{"compound": "ZrRuCoGa", "space_group": "F-43m", "method": "r2SCAN", "density of states within about 0.2 eV of the Fermi level [states/eV per atom]": 0.108, "shear modulus (Hill average) [GPa]": 96.92, "Young's modulus (Hill average) [GPa]": 249.8, "elastic constant C11 [GPa]": 324.6, "elastic constant C12 [GPa]": 133.7, "elastic constant C44 [GPa]": 97.92}
{"compound": "MgLa2MoO6", "space_group": "R-3", "method": "LAK", "density of states within about 0.2 eV of the Fermi level [states/eV per atom]": 0.456, "spin polarisation near the Fermi level [%]": 100, "largest spin moment on one atom [μB]": 1.645}
{"compound": "gamma-molybdenum monocarbide", "space_group": "P-6m2", "system": "ε_[1-100] = -2%, uniaxial", "method": "SCAN", "density of states within about 0.2 eV of the Fermi level [states/eV per atom]": 0.196, "mean Fermi velocity [10⁵ m/s]": 5.795, "energy relative to the unstrained cell [meV/atom]": 7.252, "uniaxial stress, positive in tension [GPa]": -12.04}
{"compound": "TiAl5TaRe2", "space_group": "Cm", "method": "AM05", "density of states within about 0.2 eV of the Fermi level [states/eV per atom]": 0.522}
{"compound": "WIr7", "space_group": "Fm-3m", "method": "optB88-vdW", "density of states within about 0.2 eV of the Fermi level [states/eV per atom]": 0.666}
{"compound": "CoPd4In5", "space_group": "P4/mmm", "method": "r2SCAN", "density of states within about 0.2 eV of the Fermi level [states/eV per atom]": 0.342, "spin polarisation near the Fermi level [%]": -14.82, "largest spin moment on one atom [μB]": 1.228}
{"compound": "Ni3B2", "space_group": "Immm", "system": "ε_[001] = -2%, uniaxial", "method": "MS-PBEl", "density of states within about 0.2 eV of the Fermi level [states/eV per atom]": 0.385}
{"compound": "Ti3Ga4", "space_group": "Immm", "method": "MS1", "density of states within about 0.2 eV of the Fermi level [states/eV per atom]": 0.498}